Simulation summary

formula, symmetry, system, method, density of states within about 0.4 eV of the Fermi level [states/eV per atom]
NbIr, P4/mmm, "Ag(Nb) defect, on 1 of 16 sublattice sites", HSE12s, 0.642